Computed values

Formula  Space group  Theory  Calculated band gap [eV]
PdSrSe2  No. 63  GW (G0W0 from r²SCAN)  0.8